First-principles data

1. L10 AlMn, point defect Co_Mn, 1/16 substitution: GGA-PBEsol N(E) within ~0.4 eV of E_F 0.627 states/eV per atom, spin polarization near the Fermi level -44.65 %, maximum spin magnetic moment on a single atom 2.333 μ_B
2. AgRu₂Y₄, slab model of the (0001) surface, about 8 Å thick, orientation given in the ordered crystal's axes, with lanthanum in place of the outermost yttrium: HSE calculated band-gap energy 0.0 eV
3. WCr3Al2C2 (space group P3m1): PET-OMat-S (machine-learned potential) cell volume per atom 12 Å3/atom
4. AgYTe₂ (space group P-42₁m): PET-OMat-S (machine-learned potential) cell volume per atom 30 Å3/atom
5. Al₂IrHf (space group Cmcm): HSE (remark: doubtful: it includes the strain energy of another functional's geometry) ΔH_f -0.9 eV/atom
6. Cr₂SnTe₄ (space group I4₁/amd), point defect V_Sn⁰, 28 atoms/cell: PBEsol+DMFT long-time d-shell moment in the paramagnet (maximum over sites) 3.593 μ_B, largest equal-time local magnetic moment of any d shell 3.775 μ_B
7. AlScO₃ perovskite, point defect As_Sc, 1/8 substitution: LDA calculated widest band gap in the vicinity of the Fermi level 3.975 eV, calculated HOMO-LUMO gap 3.975 eV
8. InSc₄Y₂N₇ (space group C2/m), point defect V_N⁰ (next to 5 Sc and 1 Y), relative to the pure elements, supercell of 42 atoms: r²SCAN defect formation enthalpy ΔH_f 4.0 eV
9. CuPt₃Mn (space group Cmcm), (0 0 1) slab, 3.9 Å thick layer: r2SCAN+rVV10 (remark: not the ground state) magnetic moment per atom 1.0 Bohr magnetons per atom
10. Pd₂RhY₃Mg₃ (space group P-62m): SevenNet-l3i5 (machine-learned potential) frequency of the lowest Γ-point optical mode (negative values denote imaginary frequencies) 79.19 1/cm
11. Zr2PtSi2Ge, (100) film, about 8 Å thick (on the ordered crystal's own axes), with Ta for the outermost Ge: SG4 E_vac − E_F 4.1 eV
12. CuCo₃O (space group Pm-3m): r²SCAN N(E) within ~0.4 eV of E_F 0.981 states/eV per atom, spin polarization near the Fermi level -78.26 %, maximum spin magnetic moment on a single atom 1.475 μ_B
13. Ga₄Au₃La₂Mg (space group P-4m2), point defect V_Ga⁰ (site 2 of 3), relative to the pure elements, supercell of 30 atoms: HSE (remark: doubtful: it includes the strain energy of another functional's geometry) defect formation enthalpy ΔH_f 1.6 eV
14. simple cubic Po, (3 1 1) slab, 8.0 Å thick layer: LDA E_vac − E_F 4.8 eV
15. ZrCo4Au (space group F-43m), Pt substituting for Co, 1 in 16: r²SCAN N(E) within ~0.4 eV of E_F 0.848 states/eV per atom, spin polarization near the Fermi level -49.35 %, total magnetic moment per cell 22.91 μ_B, maximum spin magnetic moment on a single atom 1.813 μ_B
16. pyrite-type PdN₂ (space group Pa-3), point defect O_N, 1/32 substitution: r²SCAN (remark: doubtful) substitutional energy -0.6 eV
17. InAl4As3Sb2 (space group C2), (100) surface, 18.8 Å film: HSEsol electron affinity χ 4.2 eV
18. ilmenite-type VCuO₃ (space group R-3): DD-PBE0 calculated widest band gap in the vicinity of the Fermi level 0.971 eV, calculated HOMO-LUMO gap 0.971 eV
19. YSb₇ (space group Pm), pair in the far arrangement: GGA-PBEsol N(E) within ~0.4 eV of E_F 0.172 states/eV per atom, binding energy E_b of the defect pair (negative for attraction) -0.324 eV
20. Al₂RhLa (space group Cmcm): MACE-MPA-0 (machine-learned potential) frequency of the lowest Γ-point optical mode (negative values denote imaginary frequencies) 61.41 1/cm
21. InSbSSe₂, point defect Se_In⁰ in a sheet, 35 atoms/cell: SCAN+rVV10 (remark: doubtful) IP 5.2 eV
22. Fe₂BaH₆, slab model of the (10-11) surface, about 9 Å thick, orientation given in the ordered crystal's axes, with chlorine in place of the outermost hydrogen: HSE (remark: doubtful: the cells may differ in a second way, such as a distortion that only some of them made, so their differences needn't come from the stated change) N(E) within ~0.2 eV of E_F 0.091 states/eV per atom, spin polarization near the Fermi level -5.86 %, maximum spin magnetic moment on a single atom 2.723 μ_B
23. Al₃Cu₂Co (space group P3m1): r²SCAN ΔH_f -0.1 eV/atom
24. Pt2PdB (space group Cmcm), (100) surface, 8.4 Å film: r²SCAN E_vac − E_F 5.2 eV